{"compound": "B₄BaO₇", "space_group": "R32", "method": "the RPA on formation and cohesion (on PBEsol's orbitals)", "random-phase-approximation (RPA) formation energy [eV per atom]": -2.68, "cohesive energy in the random-phase approximation [eV per atom]": 6.06}
{"compound": "Ba3NiTa2O9", "space_group": "P-3m1", "method": "PBEsol+DMFT at 600 K", "magnetic-ion contribution to the states at the poorer edge of that gap [%]": 0.0}
{"compound": "Cs₆Pr₄Te₉", "space_group": "P2/m", "method": "PBE", "ΔE_f [eV per atom]": -1.32}
{"compound": "ClCo₂K₂Sb₂", "space_group": "I4/mmm", "method": "r²SCAN", "net spin moment [μB per atom]": 0.00}
{"compound": "Al₄Ce", "space_group": "I4/mmm", "method": "r²SCAN", "average volume per atom [Å³ per atom]": 20.6}
{"compound": "AgPS₄Zn", "space_group": "I4̄", "method": "r²SCAN", "mass density [g/cc]": 3.54, "decomposition energy ΔE_d (compound minus competing phases) [meV per atom]": -9, "cohesive energy [eV per atom]": 3.26, "measured": "AgPS4Zn (orthorhombic, Pna21): density 3.829 g/cm³ (calculated from X-ray cell)"}
{"compound": "BaLaCuFeO5", "space_group": "Pmmm", "method": "r2SCAN+U", "ΔE_f [eV per atom]": -2.42}
{"compound": "C₂IrN₂Zn", "space_group": "Cmcm", "method": "r²SCAN", "ΔE_f [eV per atom]": 0.24}
{"compound": "Mn3Fe3O8", "space_group": "R-3m", "method": "HSE06", "HSE06 band gap [eV]": 0.00}
{"compound": "CdLuPt₂", "space_group": "I4/mmm", "method": "r²SCAN", "mass density [g/cc]": 15.60, "decomposition energy ΔE_d (compound minus competing phases) [meV per atom]": 16, "cohesive energy [eV per atom]": 5.12, "total density of states (TDOS) at E_F [per eV per atom]": 0.30}
{"compound": "Ga₃GdNiZn", "space_group": "Pmma", "method": "r2SCAN+rVV10", "bulk modulus [GPa]": 103}
{"compound": "AlF₆LiMg", "space_group": "P3̄1c", "method": "HSE06", "theoretical bandgap energy [eV]": 10.30}